Calculated properties

With HSE, we obtain for silicon monoselenide (SiSe) (Pmna) a theoretical smallest direct band-gap energy E_g,dir of 1.13 eV.
Calculations on Li4As2O7 (P-1) with HSE yield a theoretical smallest direct band-gap energy E_g,dir of 6.09 eV, a theoretical electronic band gap E_g with SOC included of 6.05 eV, a density of 3.16 g/cm3 and an energy relative to the most stable decomposition products of -4 meV per atom.